DFT results

| crystal | symmetry | system | method | remark | formation energy E_f [eV] |
|---|---|---|---|---|---|
| Ba2SiS4 | P21/m | neutral V_Ba defect (8-fold site), 28-atom host supercell, chemical potentials taken from the elemental phases | r2SCAN+rVV10 | doubtful: it includes the strain energy of another functional's geometry | 8.2 |
| La2Pt3AuAl4 | P-4m2 | neutral V_Pt defect (5-fold site), 40-atom host supercell, chemical potentials taken from the elemental phases | HSE06 | doubtful: it includes the strain energy of another functional's geometry | 3.4 |
| Ta2AlC | R3m | neutral C vacancy, 28-atom cell, from the pure elements | HSE06 | doubtful: it includes the strain energy of another functional's geometry | 2.3 |
| InGaAl3P5 | Cm | neutral P vacancy (site 4 of 5), 30-atom cell, from the pure elements | r2SCAN+rVV10 | doubtful: it includes the strain energy of another functional's geometry | 4.7 |
| HgZn2Se2Te | P3m1 | neutral V_Zn defect (next to 1 Se and 3 Te), 24-atom host supercell, chemical potentials taken from the elemental phases | vdW-DF-C09 | doubtful: it includes the strain energy of another functional's geometry | 1.9 |
| Y3GaN | Pm-3m | neutral Ga vacancy, 40-atom cell, from the pure elements | optB88-vdW | doubtful: it includes the strain energy of another functional's geometry | 4.4 |
| Zr4InC2Se | P-6m2 | neutral V_C defect, 32-atom host supercell, chemical potentials taken from the elemental phases | HSE06 | doubtful: it includes the strain energy of another functional's geometry | 3.5 |
| NbPd14Al | P4/mmm | neutral Nb_Pd defect (site 5 of 5), 32-atom host supercell, chemical potentials taken from the elemental phases | PBEsol | - | -1.4 |
| Ga5AlN6 | Pm | neutral V_N defect (site 6 of 6), 24-atom host supercell, chemical potentials taken from the elemental phases | PBEsol+D3(BJ) | doubtful: it includes the strain energy of another functional's geometry | 4.0 |
| MgAl2Se4 | I-4 | neutral V_Al defect (site 1 of 2), 35-atom host supercell, chemical potentials taken from the elemental phases | PBEsol | - | 4.9 |
| double perovskite LuBa2SbO6 | - | neutral antisite Sb on the Lu sublattice, 40 atoms per supercell, pure elements as reference | PBEsol+D3(BJ) | doubtful: it includes the strain energy of another functional's geometry | 6.5 |
| TeI4 | P-1 | neutral V_I defect (site 3 of 4), I-rich case, periodic cell with 30 atoms | r2SCAN+D3(BJ) | doubtful: it includes the strain energy of another functional's geometry | 1.4 |
| RuAgO3 | Pmmm | neutral H interstitial, 30-atom cell, from the pure elements | MACE-MPA-0 (machine-learned potential) | - | -0.5 |
| ScNbRuRh | F-43m | neutral Sc_Ru defect, 32-atom host supercell, chemical potentials taken from the elemental phases | PET-OMat-S (machine-learned potential) | - | 1.7 |
| Sr3Si5 | P31m | neutral H interstitial, 24-atom cell, from the pure elements | HSE06 | doubtful: it includes the strain energy of another functional's geometry | 0.1 |
| Y5S6 | C2/m | neutral V_Y defect (site 3 of 3), S-rich case, periodic cell with 33 atoms | PET-MAD-S 1.6 (machine-learned potential) | - | -3.2 |
| CaCo2SiGe | I4mm | neutral N interstitial, 25-atom cell, from the pure elements | r2SCAN | - | -0.1 |
| NbWRuCo5 | Pmm2 | neutral W_Ru defect, 32-atom host supercell, chemical potentials taken from the elemental phases | TM | doubtful: it includes the strain energy of another functional's geometry | 0.8 |
| MgTi4N5 | Immm | neutral Ti_Mg defect, 50-atom host supercell, chemical potentials taken from the elemental phases | HSE06 | doubtful: it includes the strain energy of another functional's geometry | -1.7 |
| Cd2Zn3S3Se2 | Imm2 | neutral S_i defect, 30-atom host supercell, chemical potentials taken from the elemental phases | MACE-MPA-0 (machine-learned potential) | - | 1.4 |
| La7In | Fm-3m | neutral V_La defect (next to 2 In and 10 La), La-rich case, periodic cell with 32 atoms | r2SCAN | - | 1.3 |
| TiCuSb | I4/mmm | neutral V_Ti defect, 30-atom host supercell, chemical potentials taken from the elemental phases | PBEsol | - | 0.6 |
| SrAu4ZnIn | I-4m2 | neutral V_In defect, 28-atom host supercell, chemical potentials taken from the elemental phases | PBEsol | - | 1.2 |
| Y3Zn4Al7 | P-1 | neutral Y-on-Al antisite (next to 5 Al, 2 Y and 3 Zn), 28-atom cell, from the pure elements | r2SCAN | - | 1.5 |
| TiTaB3 | Cmcm | neutral Ta_Ti defect, 50-atom host supercell, chemical potentials taken from the elemental phases | MACE-MPA-0 (machine-learned potential) | - | 0.8 |
| HfPd2Ag | P4/mmm | neutral H interstitial, 32-atom cell, from the pure elements | HSE06 | doubtful: it includes the strain energy of another functional's geometry | 0.4 |
| Pt7ZnSi2 | I4/mmm | neutral Si interstitial, 30-atom cell, from the pure elements | r2SCAN | - | 0.7 |
| BeZnS2 | I-42d | neutral Be vacancy, 32-atom cell, from the pure elements | MACE-MPA-0 (machine-learned potential) | - | 3.9 |
| La2Pd4InAl3 | C222 | neutral Al-on-La antisite, 30-atom cell, from the pure elements | HSE06 | doubtful: it includes the strain energy of another functional's geometry | 2.7 |
| MgAg6Bi | P-6m2 | neutral Bi_Ag defect (site 2 of 2), 24-atom host supercell, chemical potentials taken from the elemental phases | vdW-DF-cx | doubtful: it includes the strain energy of another functional's geometry | 0.3 |
| Al2Si2O7 | P21/c | neutral Si_Al defect, 44-atom host supercell, chemical potentials taken from the elemental phases | r2SCAN | - | 4.7 |
| LaIrZn | Pnma | neutral Zn vacancy, 24-atom cell, from the pure elements | rev-vdW-DF2 | doubtful: it includes the strain energy of another functional's geometry | 1.6 |